## Mo [Im-3m], cleavage through a sheet of Te on Mo sites in the (100) plane, 2.52 Te per nm² or 1 per 4 primitive cells of the plane, neutral cell, cut between atomic planes 1.58 Å apart
r2SCAN results
remark: this method missed its lab check; r2SCAN probably overstates the clean faces' magnetism
change in relaxed cleavage energy per tellurium atom (energy of segregation from the crystal to the cleaved surface, negative means embrittlement): -3.62 eV
change in relaxed work of separation ΔW_sep/W_sep,0 relative to the pure crystal: -21.5 %